Ba3Nd4O9 (Cc) / r²SCAN / volumetric mass density: 6.93 g/cm^3 / E_hull (compound itself excluded from the hull): 61 meV atom⁻¹